Simulation summary

Ti3Mn3N (Fd-3m) was studied in DFT (PBEsol), where its magnetic moment equals 0.00 μB per atom.

Within r2SCAN meta-GGA, Pb2Fe2O5 (Pbcn) is found to have a magnetic moment of 0.00 μB per atom.

Within r2SCAN meta-GGA, FeGaGe2 (I4/mmm) is found to have a magnetic moment of 0.00 μB per atom.

Within r2SCAN+rVV10, NbMoO₅F (Pm) is found to have a magnetic moment of 0.00 μB per atom.

Within r2SCAN+rVV10, Cd2Ga3P3Se2 (Pca21) is found to have a magnetic moment of 0.00 μB per atom.

Ba3Nb2Re2O12 (Pn-3m) was studied in HSE06 hybrid DFT (remark: the magnetic order is undecided), where its magnetic moment equals 0.00 μB per atom.

infinite-layer SrCuO₂ was studied in r2SCAN+U+rVV10, where its magnetic moment equals 0.00 μB per atom.

Within r2SCAN meta-GGA, CoNi₃Be₄ (I4/mmm) is found to have a magnetic moment of 0.00 μB per atom.

Li₂₂Cu₄O₁₃ (I4/m) was studied in r2SCAN meta-GGA, where its magnetic moment equals 0.00 μB per atom.

Al₄GeC₂ (P-3m1) was studied in r2SCAN meta-GGA, where its magnetic moment equals 0.00 μB per atom.

FeSi₃ (Pmmm) was studied in r2SCAN meta-GGA, where its magnetic moment equals 0.00 μB per atom.

Lu2VO5 (P212121) was studied in r2SCAN+U (remark: the magnetic order is undecided), where its magnetic moment equals 0.12 μB per atom.

Within r2SCAN+rVV10, TiWO₅ (P-1) is found to have a magnetic moment of 0.00 μB per atom.

Within r2SCAN meta-GGA, ScRh3O6 (P-3m1) is found to have a magnetic moment of 0.00 μB per atom.

Within r2SCAN meta-GGA, VO (C2/m) is found to have a magnetic moment of 0.00 μB per atom.

BaSrCu₂S₃ (C2/m) was studied in r2SCAN meta-GGA, where its magnetic moment equals 0.00 μB per atom.

TiMnCo₄Ge₂ (P4/mmm) was studied in r2SCAN meta-GGA, where its magnetic moment equals 0.88 μB per atom. As measured, Co2Mn0.5Ti0.5Ge (alloy, Fm-3m) has a saturation moment per atom of 0.85 μB (low temperature compared to Tc, SQUID magnetometry).

Within r2SCAN meta-GGA, Al₉P (Cmcm) is found to have a magnetic moment of 0.00 μB per atom.

Ir₂WO₆ (Pna2₁) was studied in B3LYP, where its magnetic moment equals 0.00 μB per atom.

Ba2CeTaO5N (I4mm) was studied in HSE06 hybrid DFT, where its magnetic moment equals 0.00 μB per atom.

BaTiO (Cmcm) was studied in r2SCAN meta-GGA (remark: the magnetic order is undecided), where its magnetic moment equals 0.01 μB per atom.

Within r2SCAN meta-GGA, Sr5C2Te (Cm) is found to have a magnetic moment of 0.01 μB per atom.

Within r2SCAN meta-GGA, Mn2AlGe2 (P21/m) is found to have a magnetic moment of 0.00 μB per atom.

Within r2SCAN+rVV10, Zn₃InBi₃ (P-1) is found to have a magnetic moment of 0.00 μB per atom.